First-principles data

According to rev-vdW-DF2, orthorhombic Sn2MoTaS8 (Pmm2) (+1% biaxial strain in the (010) plane) (remark: doubtful: it relaxed to a cell whose proportions differ from the given one's by over 8%) has a V/N of 22.0 Å3/atom.
At the LAK level, ScInAl2N4 (P-42m) (remark: doubtful: it includes the strain energy of another functional's geometry) shows an E_form of -1.19 eV per atom.
According to PBEsol, a sheet of ordered PbS0.5Se0.5 has a mean 2D Young's modulus of 48.09 N/m.
According to PBEsol, tetragonal Pt3Co3Fe2 (P4mm) (-0.5% uniaxial strain along [100]) has a total magnetic moment per atom of 1.45 μB/atom.